{"formula": "Al3NAs2", "sg": "I-4m2", "case": "external pressure of 16 GPa", "xc": "PET-OMat-S+D3(BJ) (machine-learned potential)", "mean atomic volume [A^3/atom]": 15}